Calculated properties

formula & system & theory & remark & isotropic principal value of the elastic dipole (positive if it expands the crystal) (charge +2, Fermi level at the valence band top) [eV] \\
\hline
Si-I & Ca at an interstitial site (Ca_{i}), in the lowest form on its migration path & HSE06 & the same calculation in r2SCAN missed its lab check & 14.7 \\